First-principles data

| crystal | space group | system | theory | result |
|---|---|---|---|---|
| AlIn₃Ga₂N₆ | Pmm2 | at 4 gigapascals | PET-MAD-S 1.6 (machine-learned potential) | average volume per atom 11 Å³ per atom |
| W₂S₃Se | P3m1 | at 1.5 gigapascals | DFT (PBE) | theoretical band-gap energy 0.8 eV |